{"compound": "Al3 As5 Ga3 N1", "space_group": "Pmm2", "method": "GFN1-xTB (tight binding)", "elastic Debye temperature [K]": 303.4}
{"compound": "L21 MnFe2Al", "system": "using the VFe2Al cell parameters", "method": "PBEsol", "mean distance to the nearest neighbour [Å]": 2.442, "mean distance from the Mn site to its 8 nearest neighbours [Å]": 2.442}
{"compound": "Cd1 Se2 Sn1", "space_group": "P4/nmm", "method": "LDA", "volume [Å³ per atom]": 25.1}
{"compound": "Al3 As2 Ga1 Sb2", "space_group": "Pm", "system": "-1% [010] uniaxial strain", "method": "r²SCAN", "lowest optical phonon at the zone centre (negative if imaginary) [cm⁻¹]": 55.18}